* Ru(0001), with a quarter layer of O in hcp hollows (2×2), surface Ru atom (bonded to H and 9 Ru, and to B of the adsorbate; 1.2 Å below the adsorbate-free surface's top heavy atom) beside intact adsorbed BH3, coverage 0.99 per nm²: r2SCAN+rVV10 (remark: at best metastable, as a reacted form is lower) length of the Ru–H bond 1.74 angstrom, smallest bond length d(Ru–Ru) 2.59 angstrom, longest Ru-Ru bond distance 2.72 angstrom, d(Ru–B_ads) 2.24 angstrom
* clean RuAl(110), surface Ru atom (bonded to H, 6 Al and 4 Ru; level with the adsorbate-free surface's top heavy atom; one of 2 alike) beside reacted HF (split into F (on Al and Ru) and H (on Ru)), surface coverage 1.00 nm⁻²: r2SCAN+rVV10 (remark: other products may be lower) length of the Ru–H bond 1.81 angstrom, d_min(Ru–Al) 2.54 angstrom, maximum bond distance r_max(Ru–Al) 2.62 angstrom, smallest bond length d(Ru–Ru) 2.89 angstrom, longest Ru-Ru bond distance 3.08 angstrom